rev-vdW-DF2 predicts that Al(CH3)2Cp adsorbed on Al/Cu-terminated η2-CuAl(001) (axes b < c < a) (remark: this method missed its lab check on binding energies) has a free energy of adsorption with harmonic vibrational contributions at 200 °C and 10 Pa of -0.11 eV, a free energy of adsorption with harmonic vibrational contributions at 300 °C and 10 Pa of 0.18 eV and a free energy of adsorption with harmonic vibrational contributions at 400 °C and 10 Pa of 0.47 eV.

r2SCAN+rVV10//rev-vdW-DF2 predicts that CH3CH2CHCH2 adsorbed on Rh(100) (remark: the same calculation in rev-vdW-DF2 missed its lab check on binding energies) has a free energy of adsorption with harmonic vibrational contributions at 200 °C and 10 Pa of -0.58 eV, a free energy of adsorption with harmonic vibrational contributions at 300 °C and 10 Pa of -0.31 eV and a free energy of adsorption with harmonic vibrational contributions at 400 °C and 10 Pa of -0.05 eV.

r2SCAN+rVV10//rev-vdW-DF2 predicts that SiH3N(CH3)2 on a NiSi(010) surface terminated by both Ni and Si atoms (indexed with b < a < c) (remark: the same calculation in rev-vdW-DF2 missed its lab check on binding energies; some starts fell apart, so it may be short-lived) has a free energy of adsorption with harmonic vibrational contributions at 200 °C and 10 Pa of -0.60 eV, a free energy of adsorption with harmonic vibrational contributions at 300 °C and 10 Pa of -0.30 eV and a free energy of adsorption with harmonic vibrational contributions at 400 °C and 10 Pa of 0.00 eV.

rev-vdW-DF2 predicts that SiBr3N(CH3)2 on ZrSi2(021) (axes c < a < b), Si termination (remark: this method missed its lab check on binding energies) has a free energy of adsorption with harmonic vibrational contributions at 200 °C and 10 Pa of 0.66 eV, a free energy of adsorption with harmonic vibrational contributions at 300 °C and 10 Pa of 0.94 eV and a free energy of adsorption with harmonic vibrational contributions at 400 °C and 10 Pa of 1.22 eV.

optB88-vdW//rev-vdW-DF2 predicts that Al(CH3CH(CH2)CH3)F2 on an Al-terminated D0₂₃-ZrAl3(110) slab (remark: the same calculation in rev-vdW-DF2 missed its lab check on binding energies) has a free energy of adsorption with harmonic vibrational contributions at 200 °C and 10 Pa of -0.82 eV, a free energy of adsorption with harmonic vibrational contributions at 300 °C and 10 Pa of -0.53 eV and a free energy of adsorption with harmonic vibrational contributions at 400 °C and 10 Pa of -0.25 eV.

r2SCAN+rVV10//rev-vdW-DF2 predicts that Al(N(CH3)2)2Cl adsorbed on Al/Cu-terminated θ-CuAl2(101) (remark: the same calculation in rev-vdW-DF2 missed its lab check on binding energies) has a free energy of adsorption with harmonic vibrational contributions at 200 °C and 10 Pa of -1.24 eV, a free energy of adsorption with harmonic vibrational contributions at 300 °C and 10 Pa of -0.92 eV and a free energy of adsorption with harmonic vibrational contributions at 400 °C and 10 Pa of -0.61 eV.

rev-vdW-DF2 gives CH3CHO adsorbed on Ni(111) (remark: this method missed its lab check on binding energies) a free energy of adsorption with harmonic vibrational contributions at 200 °C and 10 Pa of 0.47 eV, a free energy of adsorption with harmonic vibrational contributions at 300 °C and 10 Pa of 0.74 eV and a free energy of adsorption with harmonic vibrational contributions at 400 °C and 10 Pa of 1.01 eV.

rev-vdW-DF2 predicts that CH3CH(CH3)NCHCH3 adsorbed on Co/Si-terminated CoSi2(110) (remark: this method missed its lab check on binding energies) has a free energy of adsorption with harmonic vibrational contributions at 200 °C and 10 Pa of -0.23 eV, a free energy of adsorption with harmonic vibrational contributions at 300 °C and 10 Pa of 0.06 eV and a free energy of adsorption with harmonic vibrational contributions at 400 °C and 10 Pa of 0.35 eV.

optB88-vdW//rev-vdW-DF2 gives the cyclo[CH2CH2CH2CH2CH2] surface species on platinum (111) (remark: the same calculation in rev-vdW-DF2 missed its lab check on binding energies) a free energy of adsorption with harmonic vibrational contributions at 200 °C and 10 Pa of 0.41 eV, a free energy of adsorption with harmonic vibrational contributions at 300 °C and 10 Pa of 0.66 eV and a free energy of adsorption with harmonic vibrational contributions at 400 °C and 10 Pa of 0.89 eV.

r2SCAN+rVV10//rev-vdW-DF2 gives Al(CH3)F2/NiAl(100) (Al-terminated) (remark: the same calculation in rev-vdW-DF2 missed its lab check on binding energies) a free energy of adsorption with harmonic vibrational contributions at 200 °C and 10 Pa of -1.59 eV, a free energy of adsorption with harmonic vibrational contributions at 300 °C and 10 Pa of -1.33 eV and a free energy of adsorption with harmonic vibrational contributions at 400 °C and 10 Pa of -1.07 eV.

r2SCAN+rVV10//rev-vdW-DF2 predicts that Ti(CH3)Cl3/Al3Ti(110) (Al-terminated) (remark: the same calculation in rev-vdW-DF2 missed its lab check on binding energies) has a free energy of adsorption with harmonic vibrational contributions at 200 °C and 10 Pa of -0.86 eV, a free energy of adsorption with harmonic vibrational contributions at 300 °C and 10 Pa of -0.57 eV and a free energy of adsorption with harmonic vibrational contributions at 400 °C and 10 Pa of -0.27 eV.

r2SCAN+rVV10//rev-vdW-DF2 gives the SiClF3/HfSi(210) adsorption system (Si-terminated surface, crystal axes chosen so that b < c < a) (remark: the same calculation in rev-vdW-DF2 missed its lab check on binding energies) a free energy of adsorption with harmonic vibrational contributions at 200 °C and 10 Pa of 0.64 eV, a free energy of adsorption with harmonic vibrational contributions at 300 °C and 10 Pa of 0.87 eV and a free energy of adsorption with harmonic vibrational contributions at 400 °C and 10 Pa of 1.10 eV.

RPBE//rev-vdW-DF2 gives SiH2F2/Mo5Si3(110) (Si-terminated) (remark: the same calculation in rev-vdW-DF2 missed its lab check on binding energies) a free energy of adsorption with harmonic vibrational contributions at 200 °C and 10 Pa of 0.67 eV, a free energy of adsorption with harmonic vibrational contributions at 300 °C and 10 Pa of 0.92 eV and a free energy of adsorption with harmonic vibrational contributions at 400 °C and 10 Pa of 1.17 eV.

rev-vdW-DF2 gives CH2CHNCH2/Ni2Al3(10-11) (Al-terminated) (remark: this method missed its lab check on binding energies) a free energy of adsorption with harmonic vibrational contributions at 200 °C and 10 Pa of -1.78 eV, a free energy of adsorption with harmonic vibrational contributions at 300 °C and 10 Pa of -1.48 eV and a free energy of adsorption with harmonic vibrational contributions at 400 °C and 10 Pa of -1.19 eV.

optB88-vdW//rev-vdW-DF2 predicts that Mo(PhEt)2 adsorbed on Mo(111) (PhEt: ethylbenzene) (remark: the same calculation in rev-vdW-DF2 missed its lab check on binding energies; an adsorbate's ring lies on the surface, and has nearly left its metal; some starts fell apart, so it may be short-lived) has a free energy of adsorption with harmonic vibrational contributions at 200 °C and 10 Pa of -1.35 eV, a free energy of adsorption with harmonic vibrational contributions at 300 °C and 10 Pa of -1.06 eV and a free energy of adsorption with harmonic vibrational contributions at 400 °C and 10 Pa of -0.78 eV.

RPBE//rev-vdW-DF2 predicts that Ru(CH2CHCHCH2)(PhEt) adsorbed on Ru(0001) (PhEt: ethylbenzene) (remark: the same calculation in rev-vdW-DF2 missed its lab check on binding energies; a bond is so stretched that an adsorbate may be little more than its pieces) has a free energy of adsorption with harmonic vibrational contributions at 200 °C and 10 Pa of 0.54 eV, a free energy of adsorption with harmonic vibrational contributions at 300 °C and 10 Pa of 0.83 eV and a free energy of adsorption with harmonic vibrational contributions at 400 °C and 10 Pa of 1.10 eV.